r2SCAN + SOC run on cubic PbCa3 (space group No. 221), electrons (remark: The undoped crystal's own electrons and holes change the coefficient by 10 μV/K or more up to 10²⁰ per cm³ at 300 K, up to 10²⁰ at 600 K and up to 10²⁰ at 900 K, and the second set's often at heavier doping and lower temperature too. Those values hang on the overlap, and on giving electrons and holes the same relaxation time. r2SCAN can close a real gap. HSE06 gives these bands no gap) finished: S at carrier concentration 1e+18 cm⁻³ and T = 900 K = -35 μV K⁻¹, S at carrier concentration 1e+19 cm⁻³ and T = 900 K = -36 μV K⁻¹, S at carrier concentration 1e+20 cm⁻³ and T = 900 K = -43 μV K⁻¹, S at carrier concentration 1e+21 cm⁻³ and T = 900 K = -60 μV K⁻¹
r2SCAN + SOC run on eta-Ta2N3 (space group Pnma), electrons (remark: The undoped crystal's own electrons and holes change the coefficient by 10 μV/K or more up to 10²¹ per cm³ at 300 K, up to 10²¹ at 600 K and up to 10²¹ at 900 K, and the second set's often at heavier doping and lower temperature too. Those values, of which some even have their sign reversed, hang on the overlap, and on giving electrons and holes the same relaxation time. r2SCAN can close a real gap. HSE06 gives these bands no gap) finished: S at carrier concentration 1e+18 cm⁻³ and T = 900 K = 17 μV K⁻¹, S at carrier concentration 1e+19 cm⁻³ and T = 900 K = 17 μV K⁻¹, S at carrier concentration 1e+20 cm⁻³ and T = 900 K = 17 μV K⁻¹, S at carrier concentration 1e+21 cm⁻³ and T = 900 K = 19 μV K⁻¹